First-principles data

When a substrate-free HfO$_{2}$ film 5 cation layers thick, cut parallel to the (111) plane of the monoclinic P21/c crystal (H$_{2}$O coverage of 6 per 49 Å² on each side) is calculated with r²SCAN+rVV10 (remark: not checked against measurements), the average bond length d$_{avg}$ between surface OH and its 2 coordinating cations is 2.12 Å, the mean Bader charge q$_{B}$ of surface OH species shared by 2 metal centres is -0.68 e, the mean Bader charge on H$_{2}$O at the surface with no bonds to cations is 0.00 e, the ⟨M–H$_{2}$O⟩ bond length for surface H$_{2}$O on 1 metal center is 2.30 Å and the ⟨q$_{Bader}$⟩ of μ_1-H$_{2}$O at the surface is 0.00 e.
When a free-standing (100) film of 2 cation layers cut from polar orthorhombic (Pca21) Hf0.5Zr0.5O2 (polar axis c, Hf and Zr in alternate planes, with 2 H2O taken up on each face per 26 Å² cell) is calculated with r²SCAN+rVV10 (remark: not checked against measurements), the avg. OH–cation bond length (CN 2, positive polar face) is 2.21 Å, the average Bader charge of OH coordinated to 2 cations on the positively polarized surface is -0.70 e, the average M–H$_{2}$O bond length for H$_{2}$O attached to 1 metal center at the P+ surface is 2.30 Å and the average Bader charge of H$_{2}$O coordinated to 1 cation on the positively polarized surface is 0.02 e.
When a free-standing (001) slab of polar orthorhombic (Pca21) ZrO$_{2}$ with 6 cation layers (c as the polar axis, negative surface decorated with H⁺ and positive surface with OH⁻, 1 of each per 1×2 cell of area 53 Å²) is calculated with r²SCAN+rVV10 (remark: not checked against measurements), the avg. OH–cation bond length (CN 2, positive polar face) is 2.18 Å and the average Bader charge of OH coordinated to 2 cations on the positively polarized surface is -0.66 e.